Computed values

Calculations on orthorhombic lutetium copper silicide LuCu2Si [Cmcm, #63] with LDA (VWN) yield a density of states within about 0.2 eV of the Fermi level of 0.418 states/eV per atom.
Calculations on Au6Cd [R-3] (on the lattice of Au6Ga) with hybrid DFT (HSE06) yield a density of states within about 0.2 eV of the Fermi level of 0.247 states/eV per atom.
Calculations on tetragonal intermetallic NiMo7 [P4/mmm, #123] (on the lattice of TiMo7) with MS0 yield a density of states within about 0.2 eV of the Fermi level of 0.725 states/eV per atom.
Calculations on tetragonal intermetallic Mo2Al3 [I4/mmm, #139] (at 3 GPa) with hybrid DFT (HSE06) yield a density of states within about 0.2 eV of the Fermi level of 0.308 states/eV per atom.